Calculated properties

We ran r2SCAN meta-GGA on the (1 1 1) surface plane of FeSi-type PdAl (top layer a half-occupied layer of Al, then Pd) and found that its workfunction is 4.25 eV.